First-principles data

LAK with a full core hole on r2SCAN geometries predicts that the mean spectrum of 8 random O atoms in amorphous InGaZnO4 of low density (5.24 g/cm³) (defect-free, quenched sample 2, 1 eV broadening, energy scale calibrated to ZnO's measured peak) (remark: not checked against measurements; a learned potential made the glass) has a height of the only peak in the O K-edge absorption cross-section of 1.10 Mb.
transition-state theory on HSE06-D3(BJ)//r2SCAN+rVV10 predicts that the reaction [CHO2]* + HfCl4 → Cl* + [CHO2]HfCl3 at a full inhibitor layer of HCOOH (bound by HCOOH + OH* → CHO2* + H2O; 4.1 per nm²) on amorphous SiO2 with 4.1 OH/nm² (1.45 nm² cell, gas at 10 Pa) (remark: not checked against measurements; one patch of a glass that a learned potential made; the slab has a lower form; with estimated vibrations) has an Ea for desorption of the gaseous product (Arrhenius, 250 °C) of 1.05 eV and a base-10 logarithm of the product desorption rate constant in s⁻¹ at 250 °C of 8.8.